1. RbMgCrCl6 (P312, #149): r2SCAN (remark: doubtful: two programs disagree under PBEsol) electron effective mass m* 7.81 m_0
2. Li2MgSiS4 (I-4, #82), +1% biaxial strain in the (001) plane: r2SCAN electron effective mass m* 0.49 m_0
3. C30H18 (P21/c), at 6 GPa: MS1 electron effective mass m* 1.36 m_0
4. C4H5BrN2O (P-1, #2), -3% biaxial strain in the (001) plane, other dimensions held: r2SCAN+D3(BJ) (remark: doubtful) electron effective mass m* 3.77 m_0
5. Mg5Se4Te (R3m, #160): PBEsol electron effective mass m* 0.18 m_0
6. LiZnBN2 (I-4m2, #119): TASK electron effective mass m* 0.45 m_0
7. C4H9N5 (C2/c, #15), -0.5% biaxial strain in the (001) plane: SG4 electron effective mass m* 4.62 m_0
8. C10Br8 (P21/c, #14): r2SCAN+D3(BJ) electron effective mass m* 1.66 m_0
9. Ag2HfTeO6 (Fm-3m, #225): HSE06 electron effective mass m* 0.32 m_0
10. Sr5O4Se (C2/m, #12): r2SCAN (remark: doubtful) electron effective mass m* 0.57 m_0
11. C6H18SSi2 (C2/c), at 2 GPa: rVV10 electron effective mass m* 0.53 m_0
12. C4H12F4O2Se2Sn2 (P-1, #2), +2.4% uniaxial strain along [100], other dimensions held: PBEsol+D3(BJ) (remark: doubtful: the cell may not be fully relaxed) electron effective mass m* 1.44 m_0